DFT results

At the WC level, SrSc2Se4 [Fd-3m] (on the lattice of SrLu2Se4) shows a theoretical direct gap Eg,dir of 1.705 eV. At the r²SCAN+D3(BJ)-ATM level, MgIn₂SiN₄ [I4̄2m] shows a theoretical direct gap Eg,dir of 1.885 eV. At the PET-OMat-S (machine-learned potential) level, InAl₃Sb₄ [P3m1] (+3% biaxial strain in the (11-20) plane, other dimensions held) (remark: without LO-TO splitting) shows a highest phonon wavenumber at q = 0 (without LO–TO splitting) of 285 cm^-1. At the PET-MAD-S 1.6+D3(BJ) (machine-learned potential) level, LiNbRhTl [F-43m] shows a minimum optical phonon frequency ω_min at the Γ point (imaginary modes negative) of 152.6 cm^-1, a mean κ_lat (T = 300 K) of 3.937 W/mK and an average κL at 300 K (isotopically pure) of 3.946 W/mK.